Computed values

## AlGeO3 in P-31m
HSE06 results
HSE06 Fermi surface complexity factor for electrons: 1
minimum eigenvalue of the electron effective mass tensor at the HSE06 level: 0.35 m_0
HSE06 electron effective mass along the heaviest direction: 0.49 m_0
smallest HSE06 direct gap between the first and second conduction bands near the band edge: 2.15 eV
assured n-type complexity factor calculated with the HSE06 hybrid functional: 1
assured conduction-band density of states effective mass at the HSE06 level: 0.43 m_0

## Cu2Se3SiTeZn in Cm, #8, (221)-oriented surface
HSE06, as a correction to r2SCAN+rVV10 results
remark: a learned potential puts a cut that couldn't be used 0.08 J/m² lower
HSE06 ionisation potential (IP) for the lowest-energy facet: 5.50 eV
depth of the HSE06 conduction band minimum below the vacuum level: 3.97 eV

## SmFe2B6 in Immm
r²SCAN results
bulk modulus K: 208 GPa

## B2 ScRu in Pm-3m
r²SCAN results
bulk modulus K: 152 GPa

## SrHgS2 in R-3m
HSEsol results
magnetic moment: 0.00 μB per atom

## βII-lithium iron silicate
HSE06 results
ΔH_f: -2.39 eV/atom

## DyPdCd2 in Cmcm, (130) surface
r²SCAN results
surface energy σ: 1.09 J/m^2

## AsPtSc2 in P21/m, #11
r²SCAN results
calculated density: 7.81 g/cc
ΔE vs. competing phases: 132 meV/atom
cohesion energy: 5.47 eV/atom
D(E_F): 0.68 per eV per atom

## potassium nonachlorodimolybdate(III) in P63/m, #176, (10-10)-oriented surface
the study of adsorption in HSE06+D4 (starting from r2SCAN's structures) results
energy of adsorption of CO from the D4-corrected HSE06 hybrid functional: -0.22 eV

## Co4La3Si4 in Immm, #71
r²SCAN results
cell volume per atom: 18.3 Å³/atom

## Ga16NNi7Ti6 in Fm-3m, #225
r²SCAN results
magnetic moment: 0.00 μB per atom

## B2Ir5Sc2V in P4/mbm, #127, (311)-oriented surface
r²SCAN results
work function Φ: 4.42 eV

## O24Pb23Zn in Amm2, #38, (001)-oriented surface
r2SCAN+rVV10 results
surface energy σ: 0.19 J/m^2

## HgMgSe2 in Pmn21, #31
the study of doping limits (r2SCAN, against HSE06's band edges) results
n-type doping limit below the CBM: -0.43 eV
p-type doping limit above the VBM: 0.10 eV

## NbO4Tl3 in P63, #173
HSE06 results
calculated energy band gap: 3.60 eV

## LiTbS2 in R-3m
DD-r2SCANH results
remark: 4f levels left out
calculated energy band gap: 3.27 eV

## Al5BaCuPt in Imm2, #44
r²SCAN results
shear modulus: 56 GPa
Young's modulus of elasticity: 136 GPa

## LiO2Ta in P63/mmc, #194
r2SCAN (on a learned potential's structures, which DFT didn't relax again where its forces were small, with any size correction from that potential's own relaxations) results
migration energy E_m of Cu_i along the easiest route: 0.1 eV

## γ-tin nitride, (100)-oriented surface
r2SCAN+rVV10 results
remark: on (100), nearest to N
H2 dissociation barrier starting from the gas-phase molecule at the DFT level used: 0.05 eV

## Lu7O32Ta8Ti in C2, #5
r2SCANh results
remark: the magnetic order is undecided
maximum on-site magnetic moment: 0.71 Bohr magnetons
μ_0M: 0.02 T

## Ge3Si in P-4m2, #115
HSE06 results
calculated energy band gap: 0.89 eV

## CdCu2SnTe4 in I-4, #82
r²SCAN results
bulk modulus K: 48 GPa

## Mn2Se6Ti in P-3m1, #164
r2SCAN+rVV10 results
remark: the magnetic order is undecided
maximum on-site magnetic moment: 3.27 Bohr magnetons
μ_0M: 0.36 T
modulus of the electron spin polarization P(E_F): 66 %
E(lowest non-FM order) − E(FM): 1 meV per magnetic atom

## Al31Bi16IrSb16 in C2, #5, (30-1)-oriented surface
r2SCAN+rVV10 results
surface energy σ: 0.79 J/m^2

## La in Im-3m
r²SCAN results
magnetic moment: 0.56 μB per atom

## TaPd7 in I4/mmm
r²SCAN results
cell volume per atom: 15.1 Å³/atom

## Mg2Sn2As3P in C2, interstitial Na
r2SCAN+rVV10 results
remark: may include the filling of a band
single-atom sodium binding energy in the host: -0.76 eV
voltage on addition of one Na atom: -0.76 V

## Nb2MoB2 in P4/mbm
r²SCAN results
elongation of the Wulff shape: 1
Wulff shape flatness: 1.02
Wulff area fraction of the main facet family: 39 %
area-weighted mean surface energy from the Wulff construction: 3.31 J/m^2
5 nm particle formation energy: -0.403 eV/atom
particle sphericity from the Wulff construction: 0.96

## Sn5Y3 in Fdd2, #43
r²SCAN results
ΔH_f: -0.63 eV/atom

## ScZr2Sb in P42/mmc, (201) surface
PBEsol results
work function Φ: 3.74 eV

## N64Ta63V in Fm-3m, #225
PBEsol results
ΔH_f: -1.05 eV/atom

## TbPd2Sn in Fm-3m, (110) surface
RPBE results
C adsorption energy (RPBE): 2.705 eV
RPBE E_ad(CH3): 0.75 eV
ΔE(*C) − ΔE(*CH3) (GGA-RPBE): 1.95 eV